Calculated properties

c-Si, interstitial chromium neighboring boron at a substitutional site, charge +1, spin 2, about Cs symmetry, nucleus: Si with 1 B at 2.09 Å and 3 Si at 2.39 Å, 4.32 Å from the atom with the most spin / PBEsol on HSE06 geometries (remark: the isotropic part lacks core polarization) / ²⁹Si isotropic hf coupling (A_xx + A_yy + A_zz)/3 -8.32 MHz / anisotropic ²⁹Si hyperfine constant b (A∥ = a + 2b) -0.46 MHz